Computed values

With LDA, we obtain for W5Mo3 (Im-3m, #229) an atomic volume of 15.3 Å3/atom.
With LDA, we obtain for NbRu2 (P63/mmc) an atomic volume of 14.3 Å3/atom.
Calculations on CaAgCuSi2 (I-4m2) (at 1.5 GPa) with r2SCAN-L yield an atomic volume of 17.4 Å3/atom.
Calculations on Sr2Sb5As (Cm, #8) with HSE06 (remark: doubtful: it includes the strain energy of another functional's geometry) yield a mixing enthalpy with respect to C2/m SrSb3 and C2/m SrAs3 of 11.65 meV atom⁻¹.